DFT results

interstitial H near the interface of amorphous SiO2 on β-Ga2O3(010), 0.0 Å into the β-Ga2O3 from interface 2, bonded to 1 O at charge +1, bonded to 1 Ga at charge -1 by HSE06 hybrid DFT (remark: one site in one model; shallow levels aren't counted) → stable charge across the gap of β-Ga2O3 1 e
clean Nb(110) single-crystal surface, ordered monolayer of the carboxylic acid C9H18O2 (R-COOH → RCOO* + ½ H2, R = octyl) by BEEF-vdW on rev-vdW-DF2 geometries (remark: not checked against measurements; a small difference, which magnifies errors; at one density or more, a carboxylate has bent over, and binds through its carbon too) → differential reaction energy per molecule from 3.72 to 4.34 molecules/nm² (negative = favorable) -2.7 eV, differential reaction energy per molecule from 4.34 to 5.21 molecules/nm² (negative = favorable) -2.2 eV
amorphous Ga-Zn oxide (Ga:Zn = 1:2), Zn atom (bonded to 4 O at 1.97 to 2.10 Å), defect-free, quenched sample 7 by r²SCAN with semicore states (remark: such values missed their lab check; a learned potential made the glass) → zinc-67 quadrupolar coupling C_Q 46.6 MHz
low-cristobalite SiO₂(101) (single-silanol coverage: 4.9 nm⁻²), band of the Mo-O stretch of O bonded to Mo (one mode per cell) at the reacting site before the step O-MoOCl3* + H → O-MoOCl2* + HCl (earlier: MoOCl4 binds at O-H and loses Cl as HCl), A_cell = 1.6 nm² by rev-vdW-DF2 (remark: such values missed their lab check in r2SCAN+rVV10) → harmonic vibrational frequency 1019 cm⁻¹